Simulation summary

[r²SCAN] rhombohedral Ba2La2MgIr2O12 in #148 (remark: the magnetic order is undecided): net moment = 0.00 μB/atom
[r²SCAN+U] trigonal MnFe6In3GaTiO18 in #149: energy of formation = -1.92 eV/atom